rev-vdW-DF2 run on HF/MoSi₂(110) (tetragonal phase, Mo/Si-terminated) (remark: this method missed its lab check on binding energies) finished: harmonic free energy of adsorption at 10 Pa (200 °C) = 0.63 eV, harmonic free energy of adsorption at 10 Pa (300 °C) = 0.83 eV, harmonic free energy of adsorption at 10 Pa (400 °C) = 1.03 eV
optB88-vdW//rev-vdW-DF2 run on AlH₂I* on Al-terminated RuAl(100) (remark: the same calculation in rev-vdW-DF2 missed its lab check on binding energies) finished: harmonic free energy of adsorption at 10 Pa (200 °C) = -1.19 eV, harmonic free energy of adsorption at 10 Pa (300 °C) = -0.91 eV, harmonic free energy of adsorption at 10 Pa (400 °C) = -0.63 eV
r2SCAN+rVV10//rev-vdW-DF2 run on NiI₂ on δ-Ni₂Si(100), Ni-terminated, in the b < a < c axis setting (remark: the same calculation in rev-vdW-DF2 missed its lab check on binding energies; some starts fell apart, so it may be short-lived) finished: harmonic free energy of adsorption at 10 Pa (200 °C) = -3.23 eV, harmonic free energy of adsorption at 10 Pa (300 °C) = -2.96 eV, harmonic free energy of adsorption at 10 Pa (400 °C) = -2.68 eV
RPBE//rev-vdW-DF2 run on AlH2Cl adsorbed on Mo(110) (remark: the same calculation in rev-vdW-DF2 missed its lab check on binding energies; some starts fell apart, so it may be short-lived) finished: harmonic free energy of adsorption at 10 Pa (200 °C) = -1.33 eV, harmonic free energy of adsorption at 10 Pa (300 °C) = -1.08 eV, harmonic free energy of adsorption at 10 Pa (400 °C) = -0.84 eV
r2SCAN+rVV10//rev-vdW-DF2 run on NiI₂ on the Al/Ni-terminated (110) surface of NiAl (remark: the same calculation in rev-vdW-DF2 missed its lab check on binding energies) finished: harmonic free energy of adsorption at 10 Pa (200 °C) = -2.04 eV, harmonic free energy of adsorption at 10 Pa (300 °C) = -1.77 eV, harmonic free energy of adsorption at 10 Pa (400 °C) = -1.49 eV
RPBE//rev-vdW-DF2 run on NiF₂* on NiSi(010) (Ni/Si termination, cell with b < a < c) (remark: the same calculation in rev-vdW-DF2 missed its lab check on binding energies; some starts fell apart, so it may be short-lived) finished: harmonic free energy of adsorption at 10 Pa (200 °C) = -1.05 eV, harmonic free energy of adsorption at 10 Pa (300 °C) = -0.80 eV, harmonic free energy of adsorption at 10 Pa (400 °C) = -0.54 eV
RPBE//rev-vdW-DF2 run on SiF₂* on Si-terminated NiSi₂(111) (remark: the same calculation in rev-vdW-DF2 missed its lab check on binding energies) finished: harmonic free energy of adsorption at 10 Pa (200 °C) = 0.21 eV, harmonic free energy of adsorption at 10 Pa (300 °C) = 0.46 eV, harmonic free energy of adsorption at 10 Pa (400 °C) = 0.71 eV
rev-vdW-DF2 run on HCOOH/Ir(211) (remark: this method missed its lab check on binding energies) finished: harmonic free energy of adsorption at 10 Pa (200 °C) = 0.10 eV, harmonic free energy of adsorption at 10 Pa (300 °C) = 0.35 eV, harmonic free energy of adsorption at 10 Pa (400 °C) = 0.59 eV
optB88-vdW//rev-vdW-DF2 run on cyclo[C(CH₂CH₃)(SiCl₃)CHCHCHCH] adsorbed on RuSi(110) (CsCl structure) with mixed Ru/Si termination (remark: the same calculation in rev-vdW-DF2 missed its lab check on binding energies) finished: harmonic free energy of adsorption at 10 Pa (200 °C) = 0.59 eV, harmonic free energy of adsorption at 10 Pa (300 °C) = 0.90 eV, harmonic free energy of adsorption at 10 Pa (400 °C) = 1.21 eV
r2SCAN+rVV10//rev-vdW-DF2 run on SiCl₄* on Si-terminated Mo₅Si₃(110) (remark: the same calculation in rev-vdW-DF2 missed its lab check on binding energies) finished: harmonic free energy of adsorption at 10 Pa (200 °C) = 0.75 eV, harmonic free energy of adsorption at 10 Pa (300 °C) = 0.98 eV, harmonic free energy of adsorption at 10 Pa (400 °C) = 1.20 eV
optB88-vdW//rev-vdW-DF2 run on dmbd adsorbed on Ru(10-11), dmbd: 2,3-dimethylbutadiene (remark: the same calculation in rev-vdW-DF2 missed its lab check on binding energies) finished: harmonic free energy of adsorption at 10 Pa (200 °C) = -1.24 eV, harmonic free energy of adsorption at 10 Pa (300 °C) = -0.95 eV, harmonic free energy of adsorption at 10 Pa (400 °C) = -0.66 eV
r2SCAN+rVV10//rev-vdW-DF2 run on HCl adsorbed on Cu(111) (remark: the same calculation in rev-vdW-DF2 missed its lab check on binding energies) finished: harmonic free energy of adsorption at 10 Pa (200 °C) = 0.65 eV, harmonic free energy of adsorption at 10 Pa (300 °C) = 0.83 eV, harmonic free energy of adsorption at 10 Pa (400 °C) = 1.01 eV
r2SCAN+rVV10//rev-vdW-DF2 run on AlFI₂ on the Al/Co-terminated (110) surface of CoAl (remark: the same calculation in rev-vdW-DF2 missed its lab check on binding energies; an adsorbate has partly split; some starts fell apart, so it may be short-lived; the slab's lower magnetic state isn't used) finished: harmonic free energy of adsorption at 10 Pa (200 °C) = -2.52 eV, harmonic free energy of adsorption at 10 Pa (300 °C) = -2.25 eV, harmonic free energy of adsorption at 10 Pa (400 °C) = -1.98 eV
optB88-vdW//rev-vdW-DF2 run on CH₂CHI/Pt(111) (remark: the same calculation in rev-vdW-DF2 missed its lab check on binding energies) finished: harmonic free energy of adsorption at 10 Pa (200 °C) = -0.71 eV, harmonic free energy of adsorption at 10 Pa (300 °C) = -0.43 eV, harmonic free energy of adsorption at 10 Pa (400 °C) = -0.15 eV
r2SCAN+rVV10//rev-vdW-DF2 run on Mo(PF₃)₆* on Si-terminated Mo₃Si(110) (remark: the same calculation in rev-vdW-DF2 missed its lab check on binding energies) finished: harmonic free energy of adsorption at 10 Pa (200 °C) = 0.81 eV, harmonic free energy of adsorption at 10 Pa (300 °C) = 1.10 eV, harmonic free energy of adsorption at 10 Pa (400 °C) = 1.38 eV
rev-vdW-DF2 run on Al(CH₃CH(CH₂)CH₃)2Cp adsorbed on the Al/Ir-terminated IrAl(110) surface (remark: this method missed its lab check on binding energies) finished: harmonic free energy of adsorption at 10 Pa (200 °C) = -1.60 eV, harmonic free energy of adsorption at 10 Pa (300 °C) = -1.24 eV, harmonic free energy of adsorption at 10 Pa (400 °C) = -0.89 eV
rev-vdW-DF2 run on CH₂CHCHCH₂/Rh(211) (remark: this method missed its lab check on binding energies) finished: harmonic free energy of adsorption at 10 Pa (200 °C) = -1.57 eV, harmonic free energy of adsorption at 10 Pa (300 °C) = -1.29 eV, harmonic free energy of adsorption at 10 Pa (400 °C) = -1.03 eV
r2SCAN+rVV10//rev-vdW-DF2 run on Si-terminated C49-TiSi₂(021) slab (cell edges a < c < b) with adsorbed CH₃CH₂CH₂CH₃ (remark: the same calculation in rev-vdW-DF2 missed its lab check on binding energies) finished: harmonic free energy of adsorption at 10 Pa (200 °C) = 0.77 eV, harmonic free energy of adsorption at 10 Pa (300 °C) = 0.99 eV, harmonic free energy of adsorption at 10 Pa (400 °C) = 1.20 eV
RPBE//rev-vdW-DF2 run on CO adsorbed on Co/Si-terminated CoSi2(110) (remark: the same calculation in rev-vdW-DF2 missed its lab check on binding energies) finished: harmonic free energy of adsorption at 10 Pa (200 °C) = -0.23 eV, harmonic free energy of adsorption at 10 Pa (300 °C) = 0.00 eV, harmonic free energy of adsorption at 10 Pa (400 °C) = 0.22 eV
optB88-vdW//rev-vdW-DF2 run on surface-bound CH₃CH₂CH₂N(CH₃)CH₃ on aluminum-terminated θ-CuAl₂(001) (remark: the same calculation in rev-vdW-DF2 missed its lab check on binding energies) finished: harmonic free energy of adsorption at 10 Pa (200 °C) = 0.25 eV, harmonic free energy of adsorption at 10 Pa (300 °C) = 0.52 eV, harmonic free energy of adsorption at 10 Pa (400 °C) = 0.80 eV
RPBE//rev-vdW-DF2 run on C2H4 adsorbed on Si-terminated ZrSi2(021) (axes c < a < b) (remark: the same calculation in rev-vdW-DF2 missed its lab check on binding energies) finished: harmonic free energy of adsorption at 10 Pa (200 °C) = 0.71 eV, harmonic free energy of adsorption at 10 Pa (300 °C) = 0.97 eV, harmonic free energy of adsorption at 10 Pa (400 °C) = 1.22 eV
rev-vdW-DF2 run on NO adsorbate on Al-terminated γ-TiAl (110) (remark: this method missed its lab check on binding energies) finished: harmonic free energy of adsorption at 10 Pa (200 °C) = -2.60 eV, harmonic free energy of adsorption at 10 Pa (300 °C) = -2.34 eV, harmonic free energy of adsorption at 10 Pa (400 °C) = -2.08 eV
r2SCAN+rVV10//rev-vdW-DF2 run on SiFI3 adsorbed on Si-terminated tetragonal WSi2(112) (remark: the same calculation in rev-vdW-DF2 missed its lab check on binding energies) finished: harmonic free energy of adsorption at 10 Pa (200 °C) = 0.58 eV, harmonic free energy of adsorption at 10 Pa (300 °C) = 0.84 eV, harmonic free energy of adsorption at 10 Pa (400 °C) = 1.11 eV
optB88-vdW//rev-vdW-DF2 run on SiF₃I* on Si-terminated NbSi₂(10-12) (remark: the same calculation in rev-vdW-DF2 missed its lab check on binding energies) finished: harmonic free energy of adsorption at 10 Pa (200 °C) = 0.82 eV, harmonic free energy of adsorption at 10 Pa (300 °C) = 1.06 eV, harmonic free energy of adsorption at 10 Pa (400 °C) = 1.29 eV